{"compound": "Y5Sc3", "space_group": "P4mm", "system": "neutral Sc vacancy (next to 6 Sc and 6 Y), 32-atom cell, Sc-rich", "method": "HSE06", "remark": "doubtful: it includes the strain energy of another functional's geometry", "defect formation enthalpy ΔH_f [eV]": 1.28}